Computed values

RPBE at r2SCAN's lattice predicts that O at a substitutional site next to Mg at a substitutional site in cubic C [Fd$\bar{3}$m, No. 227] (charge state 0, C1 symmetry, close to Cs) (remark: the ground state's spin is unsure) has a mean separation of the defect's oxygen atom from 2 neighbouring carbon atoms of 1.432 Å.